Sn (100) (I4₁/amd)/ZnSe (110) (F4̄3m) / r2SCAN+rVV10 / shortest distance across: 2.77 Å / interface dipole: -0.70 eV
monolayer α-In2Se3 (tetrahedral In down) on TiS2 / r2SCAN+rVV10 / unrelaxed work of separation: 0.244 J/m² / spacing: 3.319 Å / work function of the contact: 5.917 eV / change of vacuum level on adding the sheet: 0.729 eV
Re (0001) on a N-terminated tungsten carbide-structured TaN (0001) substrate / r2SCAN+rVV10 / work of separation: 4.50 J/m² / work of adhesion (at most twice the metal's surface energy): 4.50 J/m² / contact angle: 66 degrees / spacing: 1.54 Å
Fm-3m ZrN(100) on I-42d CdGeAs2(110) / r2SCAN+rVV10 with HSE06 band edges (remark: this method failed a lab check: a barrier's change between two metals on one substrate) / electron barrier: -0.12 eV / hole barrier: 0.58 eV
Al_Si substitutional defect at the C54 TiSi₂(010)/Si(001) interface, incorporated dose: 1.35x10^14 at/cm2 / HSE (remark: the contact is strongly strained; the reference site may not be converged; an idealized interface; the same calculation in r2SCAN failed its lab check) / segregation energy (from the interior of Si): -1.85 eV / segregation energy (from the interior of C54-TiSi2): -0.93 eV / partition energy (inside C54-TiSi2 less inside Si): -0.92 eV
amorphous Al₀.₇Si₀.₃O₁.₆₅ on top of InP / r2SCAN with hybrid band edges (remark: a learned potential made the glass; this method failed its lab check) / electron barrier: 3.497 eV / hole barrier: 3.041 eV
Sr (111) on a TiAl-terminated Ti₃AlC (001) substrate / r2SCAN+rVV10 / work of separation: 1.40 J/m² / work of adhesion (at most twice the metal's surface energy): 0.86 J/m² / contact angle: 0 degrees / spacing: 2.91 Å
BaGeF₆ (112̄0) (R3̄m)/Ge₂Sb₂Te₅ (0001) (P3̄m1) / r2SCAN+rVV10 / work of separation: 0.21 J/m² / shortest distance across: 3.03 Å / interface dipole: 0.04 eV
interface between crystalline HfMoN₂ and amorphous Al₂O₃, interfacial oxygen 7 nm⁻² / r2SCAN with HSE06 band edges (remark: a learned potential made the glass; doubtful) / hole barrier: 2.836 eV
ZnS (100) (F4̄3m) grown on ZnGeP₂ (100) (I4̄2d), fit 2 / HSE (remark: not checked against measurements) / valence offset (film less substrate): -0.78 eV / conduction offset (film less substrate): 0.76 eV
Ag (111) on a S-terminated Ti₂SC (0001) substrate / r2SCAN+rVV10 / work of separation: 1.52 J/m² / work of adhesion (at most twice the metal's surface energy): 1.52 J/m² / contact angle: 77 degrees / spacing: 2.41 Å
B₄C (010) (Cm)/MgCN₂ (112̄0) (R3̄m) / r2SCAN+rVV10 / work of separation: 1.63 J/m² / shortest distance across: 1.53 Å / interface dipole: 1.47 eV
Ti (101̄0) (P6₃/mmc)/Mg (101̄1) (P6₃/mmc) / r2SCAN+rVV10 / work of separation: 2.56 J/m² / shortest distance across: 2.84 Å / contact potential: 0.21 eV
Al₂O₃ (0001) (R3̄c)/Ge (111) (Fd3̄m) / r2SCAN+rVV10 / work of separation: 0.85 J/m² / shortest distance across: 1.86 Å / interface dipole: -1.30 eV
PbTi0.25Ge0.75O3/La0.5Bi0.5AlO3 on La0.5Bi0.5AlO3(001) / a dielectric-dependent hybrid with spin–orbit coupling (remark: this method failed a lab check: barrier for electrons) / electron barrier from the first layer into the second: 0.735 eV
LiGa (111) (Fd3̄m)/TiAl (101) (P4/mmm) / r2SCAN+rVV10 / work of separation: 1.74 J/m² / shortest distance across: 2.50 Å / contact potential: -1.33 eV
Si→Ge substitution at the NiSi(100)/Si(111) junction interface, incorporated dose: 1.3x10^14 at/cm2 / HSE (remark: an idealized interface; the same calculation in r2SCAN failed its lab check) / electron barrier: 0.45 eV / hole barrier: 0.70 eV
In(101) on ZrO2(110) (polar orthorhombic hafnia structure) / r2SCAN+rVV10 (remark: this method failed a lab check: a work of adhesion's change between two substrates) / work of separation: 0.89 J/m² / work of adhesion (at most twice the metal's surface energy): 0.89 J/m²
MoN (101̄0) (P6₃mc) deposited on Cu₃NbS₄ (100) (P4̄3m) / r2SCAN+rVV10 with HSE06 band edges (remark: this method failed a lab check: a barrier's change between two metals on one substrate) / electron barrier: 1.12 eV / hole barrier: 1.46 eV
interface between largely disordered Ni₃Hf and amorphous ZrO₂, interfacial oxygen 7 nm⁻² / r²SCAN (remark: a learned potential made the glass; this method failed its lab check) / effective work function: 4.061 eV
WSe₂ (0001) (P6₃/mmc) grown on CuInO₂ (112̄0) (R3̄m) / r2SCAN+rVV10 with HSE06 band edges / valence offset (film less substrate): -0.04 eV / conduction offset (film less substrate): -0.31 eV
Fd-3m ZnFe2O4(100) on I4/mmm SnF4(001) / r2SCAN+rVV10 / work of separation: 1.48 J/m² / shortest distance across: 1.90 Å / interface dipole: -1.60 eV
LaOF (100) (P4/nmm)/monolayer MoSe₂ / r2SCAN+rVV10 (remark: this method missed its lab check) / static permittivity of the film's bulk crystal along the normal: 14.9 / electronic permittivity of the film's bulk crystal along the normal: 3.55
Zr₃Au/6H-SiC (0001) / r2SCAN with HSE06 band edges (remark: this method failed its lab check) / electron barrier: 0.86 eV / hole barrier: 2.05 eV
FeB (110) (Pnma) deposited on ZrO₂ (111) (P2₁/c) / r2SCAN+rVV10 with HSE06 band edges (remark: this method failed a lab check: a barrier's change between two metals on one substrate) / electron barrier: 1.83 eV / hole barrier: 3.37 eV
CdGeAs₂ (101) (I4̄2d)/AgInSe₂ (101) (I4̄2d), fit 2 / r2SCAN+rVV10 / work of separation: 0.68 J/m² / shortest distance across: 2.58 Å / interface dipole: -0.10 eV
Sn(100) on HfGeO4(001) (scheelite structure) / r2SCAN+rVV10 with HSE06 band edges / electron barrier: 1.47 eV
monolayer GaSe on TaS2 / r2SCAN+rVV10 / unrelaxed work of separation: 0.257 J/m² / spacing: 3.368 Å / work function of the contact: 6.132 eV / change of vacuum level on adding the sheet: -0.387 eV
Sn/Ga₂AsP (001) / r2SCAN with HSE06 band edges (remark: this method failed a lab check: a barrier's change between two contacts on one III–V crystal; this method failed a lab check: a barrier's change between two nitrides or other such compounds on Si or Ge) / electron barrier: 0.97 eV / hole barrier: 0.84 eV
amorphous Ti₀.₆Ga₀.₄O₁.₁N₀.₄₇ on top of GaN / r²SCAN (remark: a learned potential made the glass) / insulator density: 4.116 g/cm³ / insulator's optical permittivity: 5.258
I4/mmm Ba4Sb2O(001) on I-42m Zr3GeO8(001) / r2SCAN+rVV10 with HSE06 band edges / valence offset (film less substrate): 4.88 eV / conduction offset (film less substrate): 0.12 eV
CdZnTe₂ (100) (P4̄m2) [zincblende (110)] grown on SnSe (100) (Pnma) / r2SCAN+rVV10 with HSE06 band edges / valence offset (film less substrate): -0.21 eV / conduction offset (film less substrate): 0.33 eV